DFT results

HSE run on KAuC2 [P4/mmm], (110) surface, 9.0 Å film finished: E_surf = 0.14 J/m²
HSEsol run on tetragonal MnTi₂Zr [P4/mmm, No. 123], (110)-oriented surface, 6.4 Å slab (remark: doubtful: it includes the strain energy of another functional's geometry) finished: E_surf = 2.28 J/m²
r2SCAN+D3(BJ)-ATM run on tetragonal InZn₃Ca₄ [I4/mmm, No. 139], (100)-oriented surface, 10.4 Å slab finished: E_surf = 0.83 J/m²
GGA-PBEsol run on rhombohedral Ga₄InAsSb₄ [R3m, No. 160], (112̄0)-oriented surface, 4.3 Å slab finished: E_surf = 0.42 J/m²